Simulation summary

- 180-degree domain wall lying in (100) in ferroelectric Pca21 ZrO2, with the tetragonal pattern kept and the polar layers shifted by half a cell, at -2% biaxial strain across the polar axis: r2SCAN+rVV10 (remark: not checked against measurements) cross-wall polarization change (O staying in its cation tetrahedron) 121.3 μC/cm2, dilatation normal to the domain wall -10 pm